Computed values

formula & symmetry & functional & result & lab value \\
\hline
Nb2 O8 Pa1 Rb1 & P-3m1 & r²SCAN shifted to the HSE06 gap & RI (long-wavelength limit) 1.77; high-frequency dielectric constant ε$_∞$ 3.14; refractive index at 589 nm 1.80; Δn(λ → ∞) 0.078; birefringence (λ = 589 nm) 0.081; V-number 35 & - \\
Cs2 Pb2 S3 & P2$_1$/c & r²SCAN shifted to the HSE06 gap + SOC & RI (long-wavelength limit) 2.42; high-frequency dielectric constant ε$_∞$ 5.87; refractive index at 589 nm 2.91; Δn(λ → ∞) 0.290; birefringence (λ = 589 nm) 0.626; photon energy at which the direct absorption coefficient reaches 1 μm⁻¹ 1.97 eV & - \\
K6 O6 Pa1 & R-3 & r²SCAN shifted to the HSE06 gap & RI (long-wavelength limit) 2.00; high-frequency dielectric constant ε$_∞$ 4.02; refractive index at 589 nm 2.29; Δn(λ → ∞) 0.014; birefringence (λ = 589 nm) 1.102; photon energy at which the direct absorption coefficient reaches 1 μm⁻¹ 0.80 eV & - \\
IrBr2Cl & C2/m & r²SCAN+rVV10 shifted to the HSE06 gap & RI (long-wavelength limit) 2.30; high-frequency dielectric constant ε$_∞$ 5.27; refractive index at 589 nm 2.42; Δn(λ → ∞) 0.226; birefringence (λ = 589 nm) 0.282; V-number 12 & - \\
C$_{14}$H$_{10}$BrN$_3$ & Cc & r²SCAN+rVV10 shifted to the HSE06 gap & RI (long-wavelength limit) 1.98; high-frequency dielectric constant ε$_∞$ 3.91; refractive index at 589 nm 2.16; Δn(λ → ∞) 0.664; birefringence (λ = 589 nm) 0.893; V-number 4.9 & - \\
Cs2 F12 Pb1 V3 & C2/m & r²SCAN+U shifted to the HSE06 gap & RI (long-wavelength limit) 1.98; high-frequency dielectric constant ε$_∞$ 3.90; refractive index at 589 nm 1.41; Δn(λ → ∞) 0.762; birefringence (λ = 589 nm) 0.510; photon energy at which the direct absorption coefficient reaches 1 μm⁻¹ 1.01 eV & - \\
Li1 Mn1 O6 Pu1 & P-31c & r²SCAN shifted to the HSE06 gap & RI (long-wavelength limit) 2.47; high-frequency dielectric constant ε$_∞$ 6.11; refractive index at 589 nm 2.67; Δn(λ → ∞) 0.427; birefringence (λ = 589 nm) 0.508; photon energy at which the direct absorption coefficient reaches 1 μm⁻¹ 2.63 eV & - \\
Tl2Bi2USe6 & C2/m & r²SCAN+rVV10 shifted to the HSE06 gap & RI (long-wavelength limit) 2.99; high-frequency dielectric constant ε$_∞$ 8.93; refractive index at 589 nm 3.34; Δn(λ → ∞) 0.162; birefringence (λ = 589 nm) 0.271; photon energy at which the direct absorption coefficient reaches 1 μm⁻¹ 2.06 eV & - \\
Fr2 Se3 Zn2 & C2/m & r²SCAN+rVV10 shifted to the HSE06 gap & RI (long-wavelength limit) 2.29; high-frequency dielectric constant ε$_∞$ 5.23; refractive index at 589 nm 2.47; Δn(λ → ∞) 0.087; birefringence (λ = 589 nm) 0.160; photon energy at which the direct absorption coefficient reaches 1 μm⁻¹ 2.32 eV & - \\
HgNi2I6 & P-31m & r²SCAN+U+rVV10 shifted to the HSE06 gap & RI (long-wavelength limit) 2.45; high-frequency dielectric constant ε$_∞$ 6.00; refractive index at 589 nm 2.71; Δn(λ → ∞) 0.105; birefringence (λ = 589 nm) 0.139; photon energy at which the direct absorption coefficient reaches 1 μm⁻¹ 2.41 eV & - \\
Cr3 Mg1 O24 S6 & P1 & r²SCAN+U shifted to the HSE06 gap & RI (long-wavelength limit) 2.04; high-frequency dielectric constant ε$_∞$ 4.17; refractive index at 589 nm 1.55; Δn(λ → ∞) 0.354; birefringence (λ = 589 nm) 0.264; photon energy at which the direct absorption coefficient reaches 1 μm⁻¹ 1.09 eV & - \\
Ag1 I3 O9 Pd1 & P-1 & r²SCAN shifted to the HSE06 gap & RI (long-wavelength limit) 2.08; high-frequency dielectric constant ε$_∞$ 4.34; refractive index at 589 nm 2.15; Δn(λ → ∞) 0.139; birefringence (λ = 589 nm) 0.155; V-number 20 & - \\
Cs2 Se3 U1 & Cmcm & r²SCAN+rVV10 shifted to the HSE06 gap & RI (long-wavelength limit) 2.00; high-frequency dielectric constant ε$_∞$ 3.99; refractive index at 589 nm 2.08; Δn(λ → ∞) 0.100; birefringence (λ = 589 nm) 0.133; photon energy at which the direct absorption coefficient reaches 1 μm⁻¹ 2.80 eV & - \\
Br4 Cs6 O1 & R-3c & r²SCAN+rVV10 shifted to the HSE06 gap & RI (long-wavelength limit) 1.69; high-frequency dielectric constant ε$_∞$ 2.85; refractive index at 589 nm 1.72; Δn(λ → ∞) 0.000; birefringence (λ = 589 nm) 0.001; V-number 27 & - \\
MnGeN2 & Pna21 & r²SCAN shifted to the HSE06 gap & RI (long-wavelength limit) 2.36; high-frequency dielectric constant ε$_∞$ 5.58; refractive index at 589 nm 2.46; Δn(λ → ∞) 0.023; birefringence (λ = 589 nm) 0.031; V-number 19 & - \\
Cd1 Cu1 Rb1 S2 & Cmme & r²SCAN+rVV10 shifted to the HSE06 gap & RI (long-wavelength limit) 2.16; high-frequency dielectric constant ε$_∞$ 4.67; refractive index at 589 nm 2.26; Δn(λ → ∞) 0.023; birefringence (λ = 589 nm) 0.035; V-number 16 & - \\
Dy1 Li1 O2 & Pnma & r²SCAN shifted to the HSE06 gap & RI (long-wavelength limit) 1.84; high-frequency dielectric constant ε$_∞$ 3.38; refractive index at 589 nm 1.87; Δn(λ → ∞) 0.067; birefringence (λ = 589 nm) 0.072; V-number 46 & - \\
Cl5 Co1 K3 & I4/mcm & r²SCAN+U+rVV10 shifted to the HSE06 gap & RI (long-wavelength limit) 1.63; high-frequency dielectric constant ε$_∞$ 2.67; refractive index at 589 nm 1.66; Δn(λ → ∞) 0.011; birefringence (λ = 589 nm) 0.013; V-number 44 & - \\
CeYBr5 & P21/m & r²SCAN+rVV10 shifted to the HSE06 gap & RI (long-wavelength limit) 2.45; high-frequency dielectric constant ε$_∞$ 6.01; refractive index at 589 nm 2.27; Δn(λ → ∞) 0.754; birefringence (λ = 589 nm) 0.347; photon energy at which the direct absorption coefficient reaches 1 μm⁻¹ 1.10 eV & - \\
Cd1 F9 Mn2 Tl3 & P-3m1 & r²SCAN+U shifted to the HSE06 gap & RI (long-wavelength limit) 1.77; high-frequency dielectric constant ε$_∞$ 3.14; refractive index at 589 nm 1.80; Δn(λ → ∞) 0.001; birefringence (λ = 589 nm) 0.001; V-number 33 & - \\
Cr1 Se3 Y1 & Pnma & r²SCAN shifted to the HSE06 gap & RI (long-wavelength limit) 3.35; high-frequency dielectric constant ε$_∞$ 11.2; refractive index at 589 nm 3.66; Δn(λ → ∞) 0.275; birefringence (λ = 589 nm) 0.147; photon energy at which the direct absorption coefficient reaches 1 μm⁻¹ 1.22 eV & - \\
Nd4 O14 Ti1 Zr3 & R-3m & r²SCAN shifted to the HSE06 gap & RI (long-wavelength limit) 2.05; high-frequency dielectric constant ε$_∞$ 4.21; refractive index at 589 nm 2.09; Δn(λ → ∞) 0.020; birefringence (λ = 589 nm) 0.022; V-number 36 & - \\
MgHg2Cl6 & P-1 & r²SCAN+rVV10 shifted to the HSE06 gap & RI (long-wavelength limit) 1.91; high-frequency dielectric constant ε$_∞$ 3.64; refractive index at 589 nm 1.95; Δn(λ → ∞) 0.183; birefringence (λ = 589 nm) 0.202; V-number 27 & - \\
Ba1 Ni1 O5 Tm2 & Immm & r²SCAN+U shifted to the HSE06 gap & RI (long-wavelength limit) 2.01; high-frequency dielectric constant ε$_∞$ 4.04; refractive index at 589 nm 2.05; Δn(λ → ∞) 0.030; birefringence (λ = 589 nm) 0.033; V-number 38 & - \\
Cd1 K2 Sn1 & Cmcm & r²SCAN shifted to the HSE06 gap & RI (long-wavelength limit) 3.43; high-frequency dielectric constant ε$_∞$ 11.8; refractive index at 589 nm 4.16; Δn(λ → ∞) 0.843; birefringence (λ = 589 nm) 2.640; photon energy at which the direct absorption coefficient reaches 1 μm⁻¹ 0.63 eV & - \\
Cr1 Cs1 K2 O4 & I-42m & r²SCAN+U shifted to the HSE06 gap & RI (long-wavelength limit) 1.72; high-frequency dielectric constant ε$_∞$ 2.97; refractive index at 589 nm 1.76; Δn(λ → ∞) 0.011; birefringence (λ = 589 nm) 0.010; photon energy at which the direct absorption coefficient reaches 1 μm⁻¹ 2.58 eV & - \\
Mg$_3$(BO$_3$)$_2$ (magnesium orthoborate) & R-3c & r²SCAN shifted to the HSE06 gap & RI (long-wavelength limit) 1.67; high-frequency dielectric constant ε$_∞$ 2.78; refractive index at 589 nm 1.68; Δn(λ → ∞) 0.069; birefringence (λ = 589 nm) 0.072; V-number 71 & Mg3(BO3)2 (kotoite): refractive index = 1.653 (at 589 nm, single tabulated index) \\
C$_{14}$H$_{16}$N$_2$ & P2$_1$/c & r²SCAN+rVV10 shifted to the HSE06 gap & RI (long-wavelength limit) 1.81; high-frequency dielectric constant ε$_∞$ 3.29; refractive index at 589 nm 1.87; Δn(λ → ∞) 0.340; birefringence (λ = 589 nm) 0.394; V-number 18 & - \\
Co1 Rh1 Sn2 Ta2 & Pm & r²SCAN shifted to the HSE06 gap & RI (long-wavelength limit) 4.26; high-frequency dielectric constant ε$_∞$ 18.2; refractive index at 589 nm 5.90; Δn(λ → ∞) 0.033; birefringence (λ = 589 nm) 0.149; photon energy at which the direct absorption coefficient reaches 1 μm⁻¹ 1.78 eV & - \\
C$_{18}$H$_{16}$N$_2$O & P-1 & r²SCAN+rVV10 shifted to the HSE06 gap & RI (long-wavelength limit) 1.90; high-frequency dielectric constant ε$_∞$ 3.59; refractive index at 589 nm 2.02; Δn(λ → ∞) 0.613; birefringence (λ = 589 nm) 0.836; photon energy at which the direct absorption coefficient reaches 1 μm⁻¹ 3.06 eV & - \\
K$_2$SnBr$_6$ (potassium hexabromostannate) & P2$_1$/c & r²SCAN+rVV10 shifted to the HSE06 gap & RI (long-wavelength limit) 1.89; high-frequency dielectric constant ε$_∞$ 3.56; refractive index at 589 nm 1.96; Δn(λ → ∞) 0.004; birefringence (λ = 589 nm) 0.006; V-number 13 & - \\
F6 Fr3 Lu1 & I4/m & r²SCAN shifted to the HSE06 gap & RI (long-wavelength limit) 1.51; high-frequency dielectric constant ε$_∞$ 2.29; refractive index at 589 nm 1.52; Δn(λ → ∞) 0.000; birefringence (λ = 589 nm) 0.001; V-number 91 & - \\